DFT results

When lutetium scandate in P6₃/mmc is calculated with r2SCAN, the hole Fröhlich coupling constant is 3.25, the hole-polaron binding energy Eb is 225 meV, the polaron effective mass mp* (holes) is 3.0 m_e and the mean polar LO phonon energy is 66 meV.
We ran r2SCAN on SrSO3 in P21/m (at 300 K) and found that its force from third-order IFCs as % of that from second-order IFCs at classical thermal displacements is 14, its 4ph percentage of the scattering rate of heat-carrying modes is 18 and its Wigner coherence term as a percentage of total κL is 8.
We ran r2SCAN on gallium(III) sulfide in Cm and found that its dimensionless Fröhlich hole–LO-phonon coupling strength is 2.2 and its Fröhlich coupling constant αe is 0.98.
We ran r2SCAN on ZnAl2Se3S in P1 and found that its highest longitudinal piezoelectric constant e is 0.14 C m⁻², its effective d33 along the optimum direction is 1.7 pC/N, its max. shear d coefficient is 2.9 pC/N, its hydrostatic charge coefficient dh (absolute value) is 0.2 pC/N, its maximum longitudinal piezoelectric voltage coefficient g33* is 23.4 mV m/N and its largest squared electromechanical coupling coefficient for thickness vibration is 0.3 %.
We ran HSE06+SOC on holes in MgCdSn₂P₄ in I-4 and found that its thermoelectric power at 300 K and a carrier density of 1e+18 cm⁻³ is 508 μV/K, its thermoelectric power at 300 K and a carrier density of 1e+19 cm⁻³ is 318 μV/K, its thermoelectric power at 300 K and a carrier density of 1e+20 cm⁻³ is 161 μV/K and its thermoelectric power at 300 K and a carrier density of 1e+21 cm⁻³ is 52 μV/K.
When YAgCr₂O₈ in I-4 is calculated with r2SCAN+SOC (remark: The undoped crystal's own electrons and holes change the coefficient by 10 μV/K or more up to 10¹⁸ per cm³ at 900 K, and the second set's often at heavier doping and lower temperature too. Those values hang on the gap, and on giving electrons and holes the same relaxation time. r2SCAN usually makes a gap too narrow. HSE06 gives these bands a gap of 2.37 eV; The holes are so heavy that they may hop rather than move in bands, which the calculation assumes), the intrinsic a-axis conductivity per unit relaxation time (σa/τ) at T = 900 K is 0.0046 ×10¹⁸ per Ω m s and the intrinsic σ/τ along c at 900 K is 0.0014 ×10¹⁸ per Ω m s.
We ran r2SCAN on HZO in I4₁md and found that its vib. free energy (50 K) is 65 meV/atom, its vib. free energy (100 K) is 63 meV/atom, its vib. free energy (200 K) is 54 meV/atom, its vib. free energy (298 K) is 38 meV/atom, its vib. free energy (600 K) is -49 meV/atom and its vib. free energy (1000 K) is -220 meV/atom.
We ran r2SCAN+U on LiCoF₄ in P2₁/c (remark: without LO-TO splitting) and found that its highest optical phonon frequency at Γ is 596 cm-1.